Calculated properties

| Compound | Symmetry | System | Method | Remark | Result |
|---|---|---|---|---|---|
| Pd3Au8 | C2/m | - | r²SCAN | - | density of states within about 0.4 eV of the Fermi level 0.297 states/eV per atom |
| MoTi₄C₅ | R3̄m, rhombohedral | W dopant on a Ti site (W(Ti)) (site 1 of 2), 1 out of 16 | r2SCAN+SOC | - | density of states within about 0.4 eV of the Fermi level 0.280 states/eV per atom |
| HfY₄N₅ | I4/m, tetragonal | S dopant on a N site (S(N)) (next to 2 Hf and 4 Y), 1 out of 15 | HSE | - | density of states within about 0.4 eV of the Fermi level 0.145 states/eV per atom |
| GaRuNi₃Y₄ | Cm, monoclinic | - | HSE | - | density of states within about 0.4 eV of the Fermi level 0.544 states/eV per atom |
| CrMn₄O₈ | C2/m, monoclinic | neutral missing Mn atom (V(Mn)) (site 1 of 3), periodic cell with 26 atoms | r2SCAN+rVV10 | not the ground state | density of states within about 0.4 eV of the Fermi level 0.086 states/eV per atom; spin polarisation near the Fermi level 92.40 %; net spin moment of the cell 29 μB; largest spin moment on one atom 4.148 μB |
| Al₂AuZr₂ | C2/m, monoclinic | - | HSE | - | density of states within about 0.4 eV of the Fermi level 0.421 states/eV per atom; shear modulus (Hill average) 64.02 GPa; Young's modulus (Hill average) 164.4 GPa; Poisson's ratio (Hill average) 0.284 |
| Mo₃FeB₄ | Pm, monoclinic | - | GGA-PBEsol | - | density of states within about 0.4 eV of the Fermi level 0.633 states/eV per atom; spin polarisation near the Fermi level -9.78 %; largest spin moment on one atom 1.391 μB |
| molybdenum phosphide (MoP) | P3m1, trigonal | Y dopant on a Mo site (Y(Mo)), 1 out of 18 | N12 | - | density of states within about 0.4 eV of the Fermi level 0.446 states/eV per atom |
| CuY₂Se | R3̄m, rhombohedral | La dopant on an Y site (La(Y)), 1 out of 14 | r2SCAN+SOC | - | density of states within about 0.4 eV of the Fermi level 0.708 states/eV per atom |
| NiCo2Te4 | I41/amd | neutral Co-on-Ni antisite, 28-atom cell | optB86b-vdW | - | density of states within about 0.4 eV of the Fermi level 0.531 states/eV per atom |
| MoTiS₂Se₂ | P3m1, trigonal | neutral missing Mo atom (V(Mo)), periodic cell with 24 atoms | r²SCAN | doubtful: the cell, or its vacuum, may be too small for this result | density of states within about 0.4 eV of the Fermi level 0.429 states/eV per atom |
| Nb₈As₃P₅ | Cmm2, orthorhombic | neutral As antisite on the P site (As(P)) (site 2 of 3), periodic cell with 32 atoms | HSE12s | - | density of states within about 0.4 eV of the Fermi level 0.169 states/eV per atom |